First-principles data

We ran rev-vdW-DF2 on VPd intermetallic in Pmma and found that its atomic volume is 14 Å³ per atom.